DFT results

According to r2SCAN meta-GGA, a neutral O vacancy (site 2 of 3) in BaV2O6 (space group C2/m) (27-atom cell) has a cell spin magnetic moment of 1.999 μ_B and a largest single-site spin moment (m_max) of 0.613 μ_B.
According to DFT (PBEsol), a Bi atom occupying a Ge lattice site in wurtzite-derived magnesium germanium nitride (1 of 8 replaced) has a cell spin magnetic moment of 0.926 μ_B and a largest single-site spin moment (m_max) of 0.185 μ_B.
According to vdW-DF2, a neutral Os vacancy in Li4OsH6 (space group R-3c) (44-atom cell) has a cell spin magnetic moment of 2 μ_B and a largest single-site spin moment (m_max) of 0.620 μ_B.
At the SOGGA level, a Ti atom occupying an In lattice site in ZB indium(III) arsenide (1 of 16 replaced) shows a cell spin magnetic moment of 0.927 μ_B and a largest single-site spin moment (m_max) of 0.716 μ_B.
According to DFT (PBEsol), a neutral Cl interstitial in rubidium copper trichloride (space group C2/c) (40 atoms per supercell) (remark: doubtful) has a cell spin magnetic moment of 6.966 μ_B.
According to OFR2, an As atom occupying a S lattice site (site 2 of 4) in wurtz-kesterite Ag2ZnSiS4 (1 of 16 replaced) has a cell spin magnetic moment of 0.996 μ_B and a largest single-site spin moment (m_max) of 0.241 μ_B.
At the B3PW91 level, a Bi atom occupying a Se lattice site in Ba3In2O5Se (space group P4/mmm) (1 of 4 replaced) shows a cell spin magnetic moment of 1 μ_B.
At the DFT-LDA level, a neutral F interstitial defect in Ga5AlAsSb5 (space group Pm) (24 atoms per supercell) (remark: doubtful: the moment doesn't fit the electron count, so bands are partly filled on this k-mesh) shows a cell spin magnetic moment of 0.628 μ_B and a largest single-site spin moment (m_max) of 0.338 μ_B.
At the DFT (PBEsol) level, a Pt atom occupying a Ni lattice site in Pd7Ni (space group Fm-3m) (1 of 4 replaced) (remark: doubtful) shows a cell spin magnetic moment of 9.671 μ_B.
At the r²SCANh level, a P atom occupying a Cu lattice site in copper(I) oxide (space group Pn-3m) (1 of 32 replaced) shows a cell spin magnetic moment of 2 μ_B and a largest single-site spin moment (m_max) of 0.439 μ_B.
According to r²SCAN-L, a vanadium atom occupying a Sn lattice site in Ba3Sn2O7 (space group I4/mmm) (1 of 4 replaced) has a cell spin magnetic moment of 1 μ_B and a largest single-site spin moment (m_max) of 0.946 μ_B.
According to DFT (PBEsol), P substituting for S (next to 1 Li) in K2Li2ThS4 (space group C2/m) (1 in 16) has a cell spin magnetic moment of 1 μ_B and a largest single-site spin moment (m_max) of 0.425 μ_B.
At the DFT (PBEsol) level, a Ba atom occupying a K lattice site (site 1 of 2) in K2ScTlI6 (space group R3) (1 of 8 replaced) shows a cell spin magnetic moment of 1 μ_B and a largest single-site spin moment (m_max) of 0.208 μ_B.
At the DFT (PBEsol) level, a Mn atom occupying a vanadium lattice site in Ti2VMoC4 (space group R3m) (1 of 4 replaced) (remark: doubtful) shows a cell spin magnetic moment of 2.121 μ_B.
According to DFT (PBEsol), a Pd atom occupying an Al lattice site in magnesium aluminum oxide spinel (space group Fd-3m) (1 of 16 replaced) has a cell spin magnetic moment of 1 μ_B and a largest single-site spin moment (m_max) of 0.528 μ_B.
At the r2SCAN meta-GGA level, a Cu atom occupying a Hf lattice site in zircon-type hafnium orthosilicate (1 of 8 replaced) shows a cell spin magnetic moment of 3 μ_B and a largest single-site spin moment (m_max) of 1.048 μ_B.